First-principles data

1. amorphous InGaZnO4, In atom (bonded to 6 O; 3.66 Å from the defect) at interstitial H (charge -1; as H on metal; nearest metals Zn at 1.8 Å, In at 1.8 Å, In at 2.6 Å, In at 3.2 Å and Ga at 3.3 Å): LAK on r²SCAN geometries (remark: such values missed their lab check, which had only other elements; a learned potential made the glass; usually not the lowest form at this charge; includes a lasting rearrangement of the glass) ¹¹⁵In NQCC (C_Q) -318 MHz